Simulation summary

When Y$_{0.8}$Al$_{0.2}$O$_{1.5}$ deposited on Si$_{3}$Ge is calculated with DFT (r2SCAN) (remark: a learned potential made the glass; this method failed its lab check), the insulator density is 4.629 g/cm³ and the insulator's optical permittivity is 3.567.
When the Ge(110)/AlGaAs$_{2}$(100) [zincblende (110)] interface, fit 3 is calculated with r2SCAN+rVV10, the work of separation is 1.52 J/m², the shortest distance across is 2.47 Å and the interface dipole is 0.24 eV.
When the Sc$_{5}$Ge$_{3}$(10$\bar{1}$0)/Co$_{3}$O$_{4}$(110) contact is calculated with r2SCAN+rVV10 with HSE06 band edges (remark: this method failed a lab check: a barrier's change between two metals on one substrate), the electron barrier is 1.37 eV and the hole barrier is 1.83 eV.
We ran r2SCAN+rVV10 with HSE06 band edges on P-4m2 Si3Ge(112) [diamond structure (110)] on I4/m CsAgO(110) and found that its valence offset (film less substrate) is 1.32 eV and its conduction offset (film less substrate) is -0.58 eV.
We ran dielectric-dependent PBE0 on Nb$_{0.9}$Al$_{0.1}$O$_{2.4}$ deposited on Ge (remark: a learned potential made the glass; this method failed its lab check) and found that its calculated insulator gap is 5.354 eV.
When ZnS(110) contacted by W is calculated with r2SCAN with HSE06 band edges (remark: this method failed a lab check: a barrier's change between two contacts on one III–V crystal; this method failed a lab check: a barrier's change between two nitrides or other such compounds on Si or Ge), the electron barrier is 1.46 eV and the hole barrier is 1.90 eV.
When the interface between largely disordered Zn$_{3}$Zr and Al$_{2}$O$_{3}$, with 4.5 O/nm² at the interface is calculated with DFT (r2SCAN) (remark: a learned potential made the glass), the work function of the parted electrode is 4.093 eV.
When the CaTi$_{2}$O$_{4}$(001)/cubic GaN(100) interface is calculated with r2SCAN+rVV10, the shortest distance across is 1.76 Å and the interface dipole is -3.99 eV.
We ran DFT (r2SCAN) on Bi in place of Si at the interface of C54-TiSi2(311) on Si(111) (1.3×10¹⁴ per cm²) (remark: the contact is strongly strained; an idealized interface; this method failed its lab check) and found that its energy relative to the main interface site (in place of Si, in the interior of Si) is 1.07 eV, its energy relative to the main interface site (in place of Si, in the sixth atomic layer of Si) is 0.97 eV, its energy relative to the main interface site (in place of Si, in the third atomic layer of Si) is 0.19 eV, its energy relative to the main interface site (in place of Si, in the second atomic layer of Si) is 0.00 eV, its energy relative to the main interface site (in place of Si, in the first atomic layer of Si) is 0.40 eV and its energy relative to the main interface site (in place of Si, in the interior of C54-TiSi2) is 1.19 eV.
We ran r2SCAN with HSE06 band edges on TiIr on ZnO(10-10) (remark: this method failed its lab check) and found that its electron barrier is 0.04 eV and its hole barrier is 2.46 eV.
We ran r2SCAN+rVV10 with HSE06 band edges on the As$_{2}$Te$_{3}$(100)/hexagonal GaN(10$\bar{1}$0) heterointerface and found that its valence offset (film less substrate) is 1.12 eV and its conduction offset (film less substrate) is -1.41 eV.
We ran r2SCAN+rVV10 with HSE06 band edges on Mg(0001) on a KMgF$_{3}$(110) (cubic perovskite type) substrate and found that its electron barrier is 2.38 eV.